First-principles data

1. α-Al2O3 (No. 167), O self-interstitial neighboring Al-site C, charge 0, spin 1/2, about C1 symmetry, nucleus: Al with 6 O at 1.81 to 2.08 Å, 1.88 Å from the atom with the most spin: HSE06 (remark: this charge is never the stable one; the isotropic part lacks core polarization) principal ²⁷Al hyperfine value (smallest in size) -14.7 MHz, principal ²⁷Al hyperfine value (middle in size) -17.8 MHz, principal ²⁷Al hyperfine value (largest in size) -18.2 MHz
2. AlN, Al-site C, charge 0, spin 1/2, about Cs symmetry, nucleus: Al with 4 N at 1.87 to 1.94 Å, 2.76 Å from the atom with the most spin, mean of 2 alike: HSE06 (remark: the isotropic part lacks core polarization) principal ²⁷Al hyperfine value (smallest in size) 14.4 MHz, principal ²⁷Al hyperfine value (middle in size) 15.2 MHz, principal ²⁷Al hyperfine value (largest in size) 19.5 MHz